| formula | system | method | remark | segregation energy E_seg, referenced to the lowest-energy site in bulk Mo (negative means segregation is favorable) [eV] |
|---|---|---|---|---|
| interstitial C at the asymmetric 40.5° grain boundary (5 -14 3)/(-5 -13 6) (Σ23) in bcc Mo | site ranked 8 of 82 from the most stable by a learned potential, 0.66 solute atoms per nm² | PBEsol | not checked against measurements | -1.95 |